Within DFT-HSE06, Sc on Zr's site next to Ti on Zr's site in monoclinic ZrO2 [P21/c] (charge 0, spin 1/2, about C1 symmetry, nucleus: Ti with 7 O at 1.81 to 2.44 Å, part of the defect, 4.21 Å from the atom with the most spin) (remark: transition-metal guests' couplings missed their lab check; a lower, rearranged state exists) is found to have a ⁴⁷Ti isotropic hyperfine coupling constant of -0.01 MHz and an A_dip(⁴⁷Ti) (A∥ = A_iso + 2A_dip) of -0.05 MHz.
Within DFT-HSE06, Sc adatom on free-standing monolayer 2H-MoTe2 (remark: the same atoms are lower as another defect; not checked against measurements) is found to have a binding energy of the free neutral atom to the sheet (positive if bound) of 1.24 eV.
Within r2SCAN+rVV10, the band of the umbrella of CH3 bonded to three Ru (one mode per cell) at the reacting site after the step NMe2* → NMe* + CH3* (earlier: NMe2 is adsorbed alone) on clean (0001) surface of ruthenium (cell covering 1.0 square nanometres) (remark: such values missed their lab check in r2SCAN+rVV10; the product may have lower forms) is found to have a vibrational frequency in the harmonic approximation of 1183 cm⁻¹ and a harmonic wavenumber after deuteration (H → D) of 890 cm⁻¹.
An O atom (bonded to 1 Ga and 2 Zn; 3.96 Å from the defect) at an O vacancy holding one H (charge +1; as H on metal; the missing O was bonded to 3 Ga; nearest metals Ga at 1.7 Å, Ga at 2.7 Å, Ga at 2.8 Å, Ga at 3.1 Å and Ga at 3.4 Å) in a-GaZnO (Ga:Zn = 5:1) was studied in HSE06 on r2SCAN geometries (remark: such values missed their lab check; a learned potential made the glass), where its C_Q(¹⁷O) equals 5.21 MHz.
an interstitial La atom in Si-rich hydrogenated amorphous silicon nitride (a-SiN:H) containing 13 at.% H (net charge +1, Fermi energy at midgap, cell average over ground-state sites) was studied in DFT-r2SCAN (remark: not checked against measurements; the glass is a bond-switching model), where its insertion energy relative to bulk La equals -1.43 eV and its solution energy relative to a free lanthanum atom equals -5.36 eV.
aqueous Si-F hydrolysis on post-halogen-etch Si (Si(SiH3)3-F cluster) with H3O⁺ as the acid (6 additional explicit water molecules, 1 M etchant, associative pathway, not the lowest path found) was studied in ωB97M-V/C-PCM//B3LYP-D4 (remark: this method missed its lab check; rough, as a constrained structure stands in for a saddle; probably too high, as the hydronium must stay beside the bond), where its Gibbs energy of activation at 25 °C taken as the largest increase from the reactants or any preceding minimum equals 77.8 kJ mol⁻¹.
Within DFT-HSE06, Ga on Ge's site in rutile GeO2 [P42/mnm] (charge 0, spin 1/2, about Cs symmetry, nucleus: Ga with 6 O at 1.88 to 2.06 Å, part of the defect, 2.06 Å from the atom with the most spin) (remark: the isotropic part lacks core polarization) is found to have a Fermi contact term for ⁶⁹Ga of -33.2 MHz and a dipolar hyperfine coupling T(⁶⁹Ga) (A∥ = A_iso + 2T) of -0.51 MHz.
the gas-phase ligand-exchange reaction TiHI3 + SiH4 → TiH2I2 + SiH3I was studied in transition-state theory with Eckart tunneling on r2SCAN-D4//ωB97X-D3(BJ) (remark: not checked against measurements), where its log10 of the high-pressure-limit rate constant (cm³ molecule⁻¹ s⁻¹) at 100 °C equals -25.7, its log10 of the high-pressure-limit rate constant (cm³ molecule⁻¹ s⁻¹) at 200 °C equals -22.5, its log10 of the high-pressure-limit rate constant (cm³ molecule⁻¹ s⁻¹) at 300 °C equals -20.9 and its log10 of the high-pressure-limit rate constant (cm³ molecule⁻¹ s⁻¹) at 400 °C equals -19.8.